two-atom system of uncharged Mg and Si in free space, putative electronic ground state
functional: scalar-relativistic r2SCAN
E_HOMO at R = 0.8 Å: -5.43 eV
E_HOMO at R = 0.9 Å: -5.34 eV
E_HOMO at R = 1 Å: -5.27 eV
E_HOMO at R = 1.1 Å: -5.18 eV
E_HOMO at R = 1.2 Å: -5.05 eV
E_HOMO at R = 1.3 Å: -4.87 eV

an isolated pair of neutral Ar and Ga atoms, lowest electronic state found
functional: scalar-relativistic r2SCAN
E_HOMO at R = 1.1 Å: -2.47 eV
E_HOMO at R = 1.2 Å: -2.49 eV
E_HOMO at R = 1.3 Å: -2.51 eV
E_HOMO at R = 1.4 Å: -2.54 eV
E_HOMO at R = 1.5 Å: -2.56 eV
E_HOMO at R = 1.6 Å: -2.59 eV